At the harmonic transition-state theory on RPBE//rev-vdW-DF2 level, the surface reaction SiFI2(a) → SiFI(a) + I(a) on the Si termination of hexagonal MoSi2(10-11) (remark: an adsorbate has partly split; the surface itself rearranges) shows a log10 of the forward rate constant in s⁻¹ (200 °C) of 10.2, a log10 of the forward rate constant in s⁻¹ (300 °C) of 10.6 and a log10 of the forward rate constant in s⁻¹ (400 °C) of 10.9.